Compound & Symmetry & Theory & Remark & Formation energy [eV/atom] \\
\hline
ZnFeZr$_2$ & P4/mmm, no. 123 & DFT-PBEsol & - & -0.24 \\
oP10-chromium tetraboride & - & PET-OMat-S (machine-learned potential) & - & -0.29 \\
PbIrScMg & F-43m, no. 216 & DFT (r2SCAN) & - & -0.37 \\
ordered AuSn$_{0.5}$Ge$_{0.5}$Te$_2$ & Fmm2, no. 42 & PBEsol+D3(BJ) & doubtful: it includes the strain energy of another functional's geometry & 0.11 \\